DFT results

TiMnCo<sub>4</sub>Ge<sub>2</sub> in R-3m by r²SCAN => mean atomic volume 11.9 Å3/atom
Mo<sub>3</sub>C<sub>2</sub>H in P6<sub>3</sub>/mmc by r²SCAN, harmonic => lowest zone-centre optical mode frequency calculated with r2SCAN (negative if imaginary) 94 cm-1, highest zone-centre mode frequency from r²SCAN, neglecting LO–TO splitting 1000 cm-1, r2SCAN minimum phonon frequency ω<sub>min</sub> over cell-doubling modes (< 0 if imaginary) 52 cm-1, phonon ω<sub>min</sub> (r2SCAN, negative if imaginary, else 0) 0 cm-1, upper limit of the r2SCAN phonon spectrum 1029 cm-1, ⟨ω<sub>ph</sub>⟩ (r2SCAN) 472 cm-1
YCuAlP in P-4m2 by r²SCAN+rVV10 => mean atomic volume 18.3 Å3/atom
Sr2IrSiSe6 in P21 by r²SCAN => volumetric mass density 5.36 g/cc, formation energy ΔE<sub>cp</sub> relative to the most competing phases 62 meV/atom, energy of cohesion 4.25 eV atom⁻¹
LiMgIrH6 in P-31c by HSE => theoretical smallest direct band-gap energy E<sub>g</sub>,dir 4.80 eV, theoretical E<sub>g</sub> (with SOC) 4.44 eV
Bi<sub>2</sub>FeO<sub>5</sub> in P4/nmm by r²SCAN+U+rVV10 => volumetric mass density 7.15 g/cc, formation energy ΔE<sub>cp</sub> relative to the most competing phases 180 meV/atom, DOS(E<sub>F</sub>) 0.08 per eV per atom
Au<sub>2</sub>(O<sub>2</sub>)F<sub>6</sub> in C2/m by r²SCAN+rVV10 => maximum local magnetic moment 0.56 μ_B, saturation magnetic polarisation J<sub>s</sub> 0.00 T, FM stabilisation energy against the most favourable competing order -31 meV per magnetic atom
TiTaO<sub>3</sub> in P1 by r²SCAN+U => volumetric mass density 7.97 g/cc, formation energy ΔE<sub>cp</sub> relative to the most competing phases 75 meV/atom
NaCdOF in P4/mmm by r²SCAN => mean atomic volume 12.7 Å3/atom
Ni<sub>2</sub>Cu<sub>3</sub>Bi<sub>3</sub> in C2/m by r²SCAN+rVV10 => magnetic moment 0.00 μ_B/atom
RuIrSe4 in P-3m1 by r²SCAN+rVV10 => ΔE<sub>f</sub> -0.22 eV atom⁻¹
Ga2TaO5 in P1 by r²SCAN => magnetic moment 0.00 μ_B/atom